First-principles data

| crystal | case | functional | remark | centre-to-ligand As–H distance [Å] | As–N distance [Å] | H–As–H angle [deg] | angle between the As–H and As–N bonds [deg] |
|---|---|---|---|---|---|---|---|
| gaseous AsH2(NiPr2)⁻ | doublet, anion of: (diisopropylamino)arsine | ωB97X-D3(BJ) | the ion is at best metastable | 1.522 | 2.659 | 93 | 86 |